First-principles data

compound, symmetry, method, mean distance from the Pt site to its 12 nearest neighbours [Å]
FePt4Ni2Pd, Pm, r2SCAN meta-GGA, 2.714
Li3MgPt4Zn4, Cm, r2SCAN meta-GGA, 2.701